When Zn at the Σ5 (001) twist grain boundary in fcc Rh (Γ = 1/0.72 atoms/nm²) is calculated with RPBE (remark: the same calculation in r2SCAN missed its lab check), the segregation energy at the most stable site, relative to a substitutional site in bulk Rh (negative = favorable segregation) is -0.21 eV.